Relaxed structures from a DFT study of SiH3N(CH3)2 adsorbed on Si-terminated CoSi2(111) precovered with 9.0 Cl per nm²

They can include metastable forms and reference structures, such as a clean host or a free molecule. Learned potentials proposed many of the starting structures, and made any amorphous part.

A slab (C2Cl10Co36H9NSi73), relaxed in rev-vdW-DF2 with the first 54 atoms held:
131
Lattice="11.3475 0 0 -5.6737 9.8272 0 0 0 30" pbc="T T F"
Si 0 2.184 6
Si 3.783 2.184 6
Si 7.565 2.184 6
Si -1.891 5.46 6
Si 1.891 5.46 6
Si 5.674 5.46 6
Si -3.782 8.735 6
Si 0 8.735 6
Si 3.783 8.735 6
Co 1.891 1.092 6.772
Co 5.674 1.092 6.772
Co 9.456 1.092 6.772
Co 0 4.368 6.772
Co 3.783 4.368 6.772
Co 7.565 4.368 6.772
Co -1.891 7.643 6.772
Co 1.891 7.643 6.772
Co 5.674 7.643 6.772
Si 0 0 7.544
Si 3.783 0 7.544
Si 7.565 0 7.544
Si -1.891 3.276 7.544
Si 1.891 3.276 7.544
Si 5.674 3.276 7.544
Si -3.783 6.552 7.544
Si 0 6.552 7.544
Si 3.783 6.552 7.544
Si 1.891 1.092 9.088
Si 5.674 1.092 9.088
Si 9.456 1.092 9.088
Si 0 4.368 9.088
Si 3.783 4.368 9.088
Si 7.565 4.368 9.088
Si -1.891 7.643 9.088
Si 1.891 7.643 9.088
Si 5.674 7.643 9.088
Co 0 0 9.861
Co 3.783 0 9.861
Co 7.565 0 9.861
Co -1.891 3.276 9.861
Co 1.891 3.276 9.861
Co 5.674 3.276 9.861
Co -3.783 6.552 9.861
Co 0 6.552 9.861
Co 3.783 6.552 9.861
Si 0 2.184 10.633
Si 3.783 2.184 10.633
Si 7.565 2.184 10.633
Si -1.891 5.46 10.633
Si 1.891 5.46 10.633
Si 5.674 5.46 10.633
Si -3.782 8.735 10.633
Si 0 8.735 10.633
Si 3.783 8.735 10.633
Si -1.885 3.265 12.133
Si 1.873 3.261 12.145
Si 5.667 3.266 12.128
Si 3.779 6.537 12.141
Si 7.575 6.526 12.139
Si -1.9 9.795 12.137
Si 1.888 9.801 12.134
Si 5.675 9.8 12.142
Si -0.009 6.524 12.151
Co -0.019 2.164 13.027
Co 3.754 2.159 12.997
Co 7.549 2.166 12.995
Co 1.871 5.444 13.014
Co 5.659 5.436 13.011
Co -3.789 8.693 13.031
Co -0.018 8.71 13.014
Co 3.758 8.703 13.02
Co -1.888 5.431 13.054
Si 1.88 1.061 13.527
Si 5.662 1.098 13.503
Si 9.45 1.068 13.508
Si 3.772 4.36 13.528
Si 7.559 4.36 13.525
Si 5.667 7.628 13.549
Si 0.016 4.346 13.621
Si -1.883 7.624 13.589
Si 1.886 7.626 13.579
Si 4.519 2.59 15.233
Si 8.298 2.581 15.228
Si 0.732 9.213 15.17
Si 0.737 2.551 15.299
Si -1.129 5.88 15.309
Si 2.586 5.871 15.279
Si 6.401 5.852 15.299
Si -3.029 9.098 15.317
Si 4.478 9.091 15.313
Co 2.651 1.47 15.568
Co 6.422 1.531 15.591
Co 10.203 1.467 15.565
Co 4.503 4.789 15.596
Co 8.324 4.78 15.588
Co 6.414 8.042 15.624
Co -1.072 8.077 15.707
Co 2.551 8.072 15.723
Co 0.743 4.687 15.792
Si 0.748 0.395 16.599
Si 4.533 0.459 16.608
Si 8.31 0.472 16.621
Si -1.249 3.591 16.598
Si 2.726 3.587 16.603
Si 6.426 3.695 16.596
Si -3.026 6.946 16.634
Si 4.502 6.942 16.634
Si 0.753 7.642 17.182
Cl 0.757 5.614 17.861
Cl 4.274 0.609 18.649
Cl 0.718 0.391 18.666
Cl 8.526 0.643 18.669
Cl -1.35 3.527 18.67
Cl 2.806 3.503 18.674
Cl 6.391 3.704 18.662
Cl -3.042 6.909 18.705
Cl 4.462 6.92 18.705
Cl 0.746 8.236 19.186
H 6.253 1.478 20.929
H 8.337 2.708 21.066
H 4.253 4.724 21.37
H 6.373 5.999 21.467
H 4.753 2.207 21.557
C 5.832 2.105 21.735
N 6.473 3.407 21.743
H 8.348 4.364 21.726
C 7.918 3.36 21.852
Si 5.58 4.87 22.031
H 5.978 1.566 22.692
H 8.248 2.959 22.831
H 5.35 5.142 23.489

A slab (C2Cl10Co36H9NSi73), relaxed in rev-vdW-DF2 with the first 54 atoms held:
131
Lattice="11.3475 0 0 -5.6737 9.8272 0 0 0 30" pbc="T T F"
Si 0 2.184 6
Si 3.783 2.184 6
Si 7.565 2.184 6
Si -1.891 5.46 6
Si 1.891 5.46 6
Si 5.674 5.46 6
Si -3.782 8.735 6
Si 0 8.735 6
Si 3.783 8.735 6
Co 1.891 1.092 6.772
Co 5.674 1.092 6.772
Co 9.456 1.092 6.772
Co 0 4.368 6.772
Co 3.783 4.368 6.772
Co 7.565 4.368 6.772
Co -1.891 7.643 6.772
Co 1.891 7.643 6.772
Co 5.674 7.643 6.772
Si 0 0 7.544
Si 3.783 0 7.544
Si 7.565 0 7.544
Si -1.891 3.276 7.544
Si 1.891 3.276 7.544
Si 5.674 3.276 7.544
Si -3.783 6.552 7.544
Si 0 6.552 7.544
Si 3.783 6.552 7.544
Si 1.891 1.092 9.088
Si 5.674 1.092 9.088
Si 9.456 1.092 9.088
Si 0 4.368 9.088
Si 3.783 4.368 9.088
Si 7.565 4.368 9.088
Si -1.891 7.643 9.088
Si 1.891 7.643 9.088
Si 5.674 7.643 9.088
Co 0 0 9.861
Co 3.783 0 9.861
Co 7.565 0 9.861
Co -1.891 3.276 9.861
Co 1.891 3.276 9.861
Co 5.674 3.276 9.861
Co -3.783 6.552 9.861
Co 0 6.552 9.861
Co 3.783 6.552 9.861
Si 0 2.184 10.633
Si 3.783 2.184 10.633
Si 7.565 2.184 10.633
Si -1.891 5.46 10.633
Si 1.891 5.46 10.633
Si 5.674 5.46 10.633
Si -3.782 8.735 10.633
Si 0 8.735 10.633
Si 3.783 8.735 10.633
Si -1.884 3.265 12.133
Si 1.873 3.26 12.145
Si 5.667 3.265 12.128
Si 3.779 6.536 12.142
Si 7.575 6.526 12.139
Si -1.9 9.795 12.137
Si 1.889 9.8 12.133
Si 5.675 9.799 12.142
Si -0.009 6.524 12.151
Co -0.019 2.164 13.027
Co 3.755 2.159 12.997
Co 7.55 2.166 12.995
Co 1.87 5.443 13.013
Co 5.658 5.436 13.011
Co -3.789 8.692 13.031
Co -0.018 8.709 13.014
Co 3.758 8.702 13.02
Co -1.889 5.431 13.054
Si 1.88 1.06 13.527
Si 5.662 1.097 13.503
Si 9.45 1.067 13.508
Si 3.772 4.359 13.528
Si 7.56 4.359 13.525
Si 5.668 7.627 13.549
Si 0.015 4.346 13.621
Si -1.882 7.624 13.589
Si 1.887 7.625 13.579
Si 4.52 2.588 15.233
Si 8.3 2.58 15.228
Si 0.734 9.212 15.171
Si 0.738 2.55 15.299
Si -1.129 5.881 15.308
Si 2.583 5.869 15.279
Si 6.4 5.851 15.299
Si -3.029 9.098 15.317
Si 4.478 9.09 15.313
Co 2.652 1.469 15.568
Co 6.423 1.531 15.589
Co 10.205 1.466 15.564
Co 4.502 4.788 15.598
Co 8.324 4.78 15.588
Co 6.414 8.04 15.626
Co -1.072 8.078 15.706
Co 2.552 8.069 15.723
Co 0.74 4.686 15.793
Si 0.749 0.394 16.599
Si 4.535 0.461 16.612
Si 8.311 0.471 16.62
Si -1.251 3.589 16.603
Si 2.723 3.586 16.599
Si 6.427 3.692 16.595
Si -3.026 6.946 16.631
Si 4.502 6.94 16.635
Si 0.754 7.642 17.183
Cl 0.751 5.613 17.861
Cl 0.722 0.39 18.666
Cl 4.294 0.62 18.654
Cl 8.528 0.641 18.662
Cl -1.361 3.524 18.673
Cl 2.79 3.494 18.671
Cl 6.39 3.697 18.661
Cl -3.027 6.917 18.703
Cl 4.463 6.918 18.712
Cl 0.751 8.236 19.185
H 4.445 4.641 21.018
H 6.572 5.807 21.051
H 6.274 1.272 21.303
H 8.441 2.463 21.429
H 4.345 2.967 21.625
N 6.254 3.845 21.743
H 8.026 4.979 21.667
C 4.809 3.949 21.799
C 6.948 5.117 21.827
Si 7.067 2.33 21.99
H 4.457 4.332 22.777
H 6.8 5.606 22.811
H 7.188 1.956 23.44

A slab (C2Cl10Co36H9NSi73), relaxed in rev-vdW-DF2 with the first 54 atoms held:
131
Lattice="11.3475 0 0 -5.6737 9.8272 0 0 0 30" pbc="T T F"
Si 0 2.184 6
Si 3.783 2.184 6
Si 7.565 2.184 6
Si -1.891 5.46 6
Si 1.891 5.46 6
Si 5.674 5.46 6
Si -3.782 8.735 6
Si 0 8.735 6
Si 3.783 8.735 6
Co 1.891 1.092 6.772
Co 5.674 1.092 6.772
Co 9.456 1.092 6.772
Co 0 4.368 6.772
Co 3.783 4.368 6.772
Co 7.565 4.368 6.772
Co -1.891 7.643 6.772
Co 1.891 7.643 6.772
Co 5.674 7.643 6.772
Si 0 0 7.544
Si 3.783 0 7.544
Si 7.565 0 7.544
Si -1.891 3.276 7.544
Si 1.891 3.276 7.544
Si 5.674 3.276 7.544
Si -3.783 6.552 7.544
Si 0 6.552 7.544
Si 3.783 6.552 7.544
Si 1.891 1.092 9.088
Si 5.674 1.092 9.088
Si 9.456 1.092 9.088
Si 0 4.368 9.088
Si 3.783 4.368 9.088
Si 7.565 4.368 9.088
Si -1.891 7.643 9.088
Si 1.891 7.643 9.088
Si 5.674 7.643 9.088
Co 0 0 9.861
Co 3.783 0 9.861
Co 7.565 0 9.861
Co -1.891 3.276 9.861
Co 1.891 3.276 9.861
Co 5.674 3.276 9.861
Co -3.783 6.552 9.861
Co 0 6.552 9.861
Co 3.783 6.552 9.861
Si 0 2.184 10.633
Si 3.783 2.184 10.633
Si 7.565 2.184 10.633
Si -1.891 5.46 10.633
Si 1.891 5.46 10.633
Si 5.674 5.46 10.633
Si -3.782 8.735 10.633
Si 0 8.735 10.633
Si 3.783 8.735 10.633
Si -1.884 3.265 12.133
Si 1.873 3.26 12.145
Si 5.667 3.266 12.128
Si 3.779 6.536 12.142
Si 7.575 6.526 12.139
Si -1.9 9.795 12.137
Si 1.889 9.801 12.134
Si 5.675 9.799 12.142
Si -0.008 6.524 12.151
Co -0.018 2.164 13.027
Co 3.755 2.159 12.997
Co 7.55 2.166 12.995
Co 1.871 5.443 13.013
Co 5.659 5.436 13.011
Co -3.789 8.692 13.031
Co -0.018 8.709 13.014
Co 3.758 8.702 13.02
Co -1.888 5.431 13.054
Si 1.88 1.06 13.527
Si 5.662 1.097 13.503
Si 9.45 1.067 13.508
Si 3.772 4.36 13.528
Si 7.56 4.359 13.525
Si 5.668 7.627 13.549
Si 0.016 4.346 13.622
Si -1.882 7.624 13.589
Si 1.887 7.625 13.579
Si 4.52 2.589 15.233
Si 8.3 2.581 15.228
Si 0.735 9.213 15.171
Si 0.738 2.55 15.299
Si -1.129 5.881 15.308
Si 2.584 5.869 15.279
Si 6.401 5.851 15.299
Si -3.029 9.098 15.317
Si 4.478 9.091 15.313
Co 2.653 1.469 15.568
Co 6.424 1.531 15.589
Co 10.205 1.466 15.564
Co 4.503 4.788 15.598
Co 8.325 4.78 15.588
Co 6.415 8.041 15.626
Co -1.071 8.078 15.706
Co 2.553 8.069 15.723
Co 0.741 4.686 15.793
Si 0.75 0.395 16.599
Si 4.536 0.461 16.612
Si 8.312 0.471 16.619
Si -1.25 3.589 16.603
Si 2.724 3.586 16.6
Si 6.427 3.693 16.596
Si -3.025 6.946 16.631
Si 4.503 6.941 16.635
Si 0.755 7.642 17.183
Cl 0.752 5.613 17.861
Cl 0.723 0.39 18.666
Cl 4.295 0.621 18.654
Cl 8.528 0.641 18.662
Cl -1.359 3.523 18.673
Cl 2.794 3.496 18.672
Cl 6.392 3.698 18.661
Cl -3.026 6.918 18.703
Cl 4.465 6.919 18.712
Cl 0.751 8.235 19.185
H 4.48 4.659 21.026
H 6.62 5.801 21.058
H 6.269 1.268 21.31
H 8.45 2.433 21.43
H 4.36 2.988 21.636
N 6.281 3.842 21.748
H 8.067 4.954 21.665
C 4.837 3.964 21.807
C 6.991 5.104 21.831
Si 7.076 2.317 21.994
H 4.493 4.353 22.786
H 6.854 5.593 22.817
H 7.196 1.943 23.444

A slab (C2Cl10Co36H9NSi73), relaxed in rev-vdW-DF2 with the first 54 atoms held:
131
Lattice="11.3475 0 0 -5.6737 9.8272 0 0 0 30" pbc="T T F"
Si 0 2.184 6
Si 3.783 2.184 6
Si 7.565 2.184 6
Si -1.891 5.46 6
Si 1.891 5.46 6
Si 5.674 5.46 6
Si -3.782 8.735 6
Si 0 8.735 6
Si 3.783 8.735 6
Co 1.891 1.092 6.772
Co 5.674 1.092 6.772
Co 9.456 1.092 6.772
Co 0 4.368 6.772
Co 3.783 4.368 6.772
Co 7.565 4.368 6.772
Co -1.891 7.643 6.772
Co 1.891 7.643 6.772
Co 5.674 7.643 6.772
Si 0 0 7.544
Si 3.783 0 7.544
Si 7.565 0 7.544
Si -1.891 3.276 7.544
Si 1.891 3.276 7.544
Si 5.674 3.276 7.544
Si -3.783 6.552 7.544
Si 0 6.552 7.544
Si 3.783 6.552 7.544
Si 1.891 1.092 9.088
Si 5.674 1.092 9.088
Si 9.456 1.092 9.088
Si 0 4.368 9.088
Si 3.783 4.368 9.088
Si 7.565 4.368 9.088
Si -1.891 7.643 9.088
Si 1.891 7.643 9.088
Si 5.674 7.643 9.088
Co 0 0 9.861
Co 3.783 0 9.861
Co 7.565 0 9.861
Co -1.891 3.276 9.861
Co 1.891 3.276 9.861
Co 5.674 3.276 9.861
Co -3.783 6.552 9.861
Co 0 6.552 9.861
Co 3.783 6.552 9.861
Si 0 2.184 10.633
Si 3.783 2.184 10.633
Si 7.565 2.184 10.633
Si -1.891 5.46 10.633
Si 1.891 5.46 10.633
Si 5.674 5.46 10.633
Si -3.782 8.735 10.633
Si 0 8.735 10.633
Si 3.783 8.735 10.633
Si -1.885 3.266 12.133
Si 1.873 3.26 12.144
Si 5.667 3.266 12.128
Si 3.779 6.535 12.142
Si 7.575 6.525 12.139
Si -1.9 9.795 12.137
Si 1.888 9.801 12.133
Si 5.676 9.799 12.141
Si -0.008 6.524 12.152
Co -0.018 2.164 13.025
Co 3.754 2.159 12.997
Co 7.549 2.167 12.995
Co 1.871 5.443 13.014
Co 5.659 5.436 13.013
Co -3.789 8.692 13.031
Co -0.018 8.71 13.014
Co 3.758 8.702 13.019
Co -1.889 5.431 13.054
Si 1.88 1.06 13.527
Si 5.662 1.099 13.504
Si 9.449 1.067 13.504
Si 3.773 4.359 13.531
Si 7.559 4.36 13.528
Si 5.668 7.627 13.549
Si 0.015 4.346 13.62
Si -1.882 7.624 13.589
Si 1.886 7.625 13.577
Si 4.519 2.589 15.235
Si 8.299 2.58 15.228
Si 0.734 9.215 15.17
Si 0.74 2.551 15.298
Si -1.13 5.88 15.308
Si 2.588 5.869 15.279
Si 6.4 5.851 15.304
Si -3.029 9.098 15.318
Si 4.479 9.091 15.311
Co 2.652 1.469 15.569
Co 6.421 1.534 15.591
Co 10.206 1.467 15.557
Co 4.504 4.787 15.603
Co 8.322 4.779 15.593
Co 6.415 8.041 15.625
Co -1.071 8.077 15.705
Co 2.554 8.069 15.718
Co 0.743 4.687 15.79
Si 0.748 0.395 16.598
Si 4.535 0.46 16.613
Si 8.311 0.47 16.61
Si -1.247 3.588 16.596
Si 2.725 3.585 16.606
Si 6.428 3.692 16.613
Si -3.025 6.947 16.635
Si 4.502 6.943 16.636
Si 0.756 7.636 17.172
Cl 0.756 5.612 17.86
Cl 8.533 0.656 18.648
Cl 0.714 0.395 18.665
Cl 4.288 0.615 18.655
Cl -1.353 3.528 18.663
Cl 2.793 3.495 18.676
Cl 6.399 3.7 18.682
Cl -3.032 6.917 18.704
Cl 4.462 6.925 18.71
Cl 0.752 8.234 19.178
H 2.991 8.755 21.075
H 6.872 0.6 21.153
H -0.053 1.793 21.454
H 4.626 9.202 21.619
H -1.885 3.435 21.709
N 8.858 0.901 21.789
H 7.218 2.22 21.81
C 3.555 9.324 21.834
C 7.434 1.149 21.929
Si 10.027 2.133 22.16
H 3.342 8.87 22.823
H 7.05 0.822 22.916
H -1.021 2.235 23.628

A slab (C2Cl10Co36H9NSi73), relaxed in rev-vdW-DF2 with the first 54 atoms held:
131
Lattice="11.3475 0 0 -5.6737 9.8272 0 0 0 30" pbc="T T F"
Si 0 2.184 6
Si 3.783 2.184 6
Si 7.565 2.184 6
Si -1.891 5.46 6
Si 1.891 5.46 6
Si 5.674 5.46 6
Si -3.782 8.735 6
Si 0 8.735 6
Si 3.783 8.735 6
Co 1.891 1.092 6.772
Co 5.674 1.092 6.772
Co 9.456 1.092 6.772
Co 0 4.368 6.772
Co 3.783 4.368 6.772
Co 7.565 4.368 6.772
Co -1.891 7.643 6.772
Co 1.891 7.643 6.772
Co 5.674 7.643 6.772
Si 0 0 7.544
Si 3.783 0 7.544
Si 7.565 0 7.544
Si -1.891 3.276 7.544
Si 1.891 3.276 7.544
Si 5.674 3.276 7.544
Si -3.783 6.552 7.544
Si 0 6.552 7.544
Si 3.783 6.552 7.544
Si 1.891 1.092 9.088
Si 5.674 1.092 9.088
Si 9.456 1.092 9.088
Si 0 4.368 9.088
Si 3.783 4.368 9.088
Si 7.565 4.368 9.088
Si -1.891 7.643 9.088
Si 1.891 7.643 9.088
Si 5.674 7.643 9.088
Co 0 0 9.861
Co 3.783 0 9.861
Co 7.565 0 9.861
Co -1.891 3.276 9.861
Co 1.891 3.276 9.861
Co 5.674 3.276 9.861
Co -3.783 6.552 9.861
Co 0 6.552 9.861
Co 3.783 6.552 9.861
Si 0 2.184 10.633
Si 3.783 2.184 10.633
Si 7.565 2.184 10.633
Si -1.891 5.46 10.633
Si 1.891 5.46 10.633
Si 5.674 5.46 10.633
Si -3.782 8.735 10.633
Si 0 8.735 10.633
Si 3.783 8.735 10.633
Si -1.885 3.266 12.133
Si 1.873 3.26 12.144
Si 5.667 3.266 12.128
Si 3.78 6.536 12.142
Si 7.575 6.525 12.139
Si -1.9 9.795 12.137
Si 1.888 9.801 12.133
Si 5.676 9.799 12.141
Si -0.009 6.524 12.152
Co -0.018 2.164 13.026
Co 3.754 2.159 12.996
Co 7.549 2.167 12.995
Co 1.871 5.443 13.013
Co 5.659 5.435 13.013
Co -3.789 8.691 13.03
Co -0.018 8.71 13.014
Co 3.758 8.702 13.019
Co -1.889 5.431 13.055
Si 1.88 1.06 13.527
Si 5.662 1.098 13.503
Si 9.45 1.067 13.505
Si 3.773 4.359 13.53
Si 7.56 4.36 13.528
Si 5.668 7.627 13.549
Si 0.015 4.346 13.622
Si -1.881 7.624 13.59
Si 1.886 7.625 13.577
Si 4.518 2.589 15.234
Si 8.3 2.581 15.228
Si 0.734 9.215 15.171
Si 0.74 2.552 15.298
Si 6.4 5.85 15.303
Si -1.13 5.88 15.309
Si 2.585 5.869 15.279
Si -3.028 9.097 15.317
Si 4.479 9.091 15.31
Co 2.652 1.468 15.568
Co 6.422 1.535 15.589
Co 10.207 1.467 15.559
Co 4.503 4.787 15.601
Co 8.323 4.779 15.593
Co 6.415 8.04 15.624
Co -1.07 8.078 15.707
Co 2.553 8.069 15.719
Co 0.741 4.687 15.793
Si 0.749 0.394 16.592
Si 4.536 0.461 16.613
Si 8.31 0.471 16.61
Si -1.248 3.588 16.601
Si 2.725 3.585 16.605
Si 6.427 3.693 16.609
Si -3.025 6.947 16.635
Si 4.502 6.942 16.634
Si 0.758 7.64 17.179
Cl 0.753 5.614 17.862
Cl 8.529 0.657 18.649
Cl 0.728 0.38 18.663
Cl 4.297 0.618 18.654
Cl -1.352 3.522 18.672
Cl 2.793 3.495 18.676
Cl 6.395 3.705 18.675
Cl -3.032 6.916 18.705
Cl 4.46 6.919 18.708
Cl 0.762 8.239 19.182
H 4.493 9.182 21.009
H -0.245 1.625 21.122
H 6.599 0.85 21.374
H 7.589 3.11 21.563
H 2.826 8.897 21.57
N 9.178 1.056 21.762
H -1.222 2.935 21.833
C 3.751 9.452 21.782
C -0.976 1.867 21.913
Si 7.597 1.709 22.07
H 4.146 9.114 22.761
H -0.481 1.697 22.89
H 7.249 1.739 23.532
